crystal	space group	theory	formation energy [eV per atom]	measured
Li$_{2}$IrO$_{4}$	P2/c	DFT-r2SCAN	-1.3	-
GaTaO$_{4}$	P2$_{1}$2$_{1}$2	r2SCAN+rVV10	-2.7	-
MgTiN$_{2}$	R$\bar{3}$m	rev-vdW-DF2	-1.5	-
CsNaHfF$_{6}$	Amm2	DFT-HSE06	-3.5	-
Li$_{3}$Si	R$\bar{3}$m	DFT-PBE	-0.2	-
Cs$_{2}$TaCl$_{6}$	Fm$\bar{3}$m	DFT-PBE	-1.7	formation enthalpy -1711 kJ/mol (single crystal, 298 K)
Ni2CdB	C2/m	DFT-r2SCAN	-0.1	-
Ag3PS4	R3	r2SCANh	-0.2	-
FePO$_{4}$-II	-	DFT-r2SCAN	-2.1	FePO4 (heterosite, Pnma): formation enthalpy -299.6 kcal/mol
RhCd$_{2}$	P4/mmm	DFT-r2SCAN	-0.2	-
MnCoPt	Imm2	DFT-r2SCAN	-0.3	-
InRh2Er	Fm-3m, No. 225	DFT-PBE	-0.8	-